DFT results

DFT (LDA) run on double perovskite Ba2NiMoO6 (space group Fm-3m) finished: net magnetic moment = 0.2 μB per atom
hybrid DFT (HSE06) run on Li2MnTeO6 (space group C2) finished: net magnetic moment = 0.3 μB per atom
DFT (r2SCAN) run on ZrNb4Mn5 (space group P4/mmm), (110) facet, 6.5 Å thick film finished: net magnetic moment = 0.8 μB per atom
hybrid DFT (HSE06) run on GdP, (001) slab, about 8 Å thick, with yttrium in place of the outermost gadolinium finished: net magnetic moment = 1.2 μB per atom
HSE03 run on Mn2GaGe (space group I4mm), (110) facet, 3.8 Å thick film finished: net magnetic moment = 1.9 μB per atom
DFT (r2SCAN) run on Ni5Ge (space group Cmmm) finished: net magnetic moment = 0.3 μB per atom
DFT (LDA) run on MnFeHfSi2 (space group I-4m2), (100) surface, 7.4 Å film finished: net magnetic moment = 0.5 μB per atom
DFT (r2SCAN) run on Ti3MnCo4 (space group Im-3m) finished: net magnetic moment = 0.8 μB per atom
DFT (r2SCAN) run on HfFeRhAl, (110) slab, around 9 Å in thickness finished: net magnetic moment = 0.2 μB per atom
BEEF-vdW run on Fe6IrPtAl8 (space group I4/mmm) finished: net magnetic moment = 0.2 μB per atom
DFT (r2SCAN) run on Na2CuF4 (space group P21/c) finished: net magnetic moment = 0.1 μB per atom
DFT (r2SCAN) run on BaMnF4 (space group Cmc21), (010) facet, 7.5 Å thick film (remark: not the ground state) finished: net magnetic moment = 0.8 μB per atom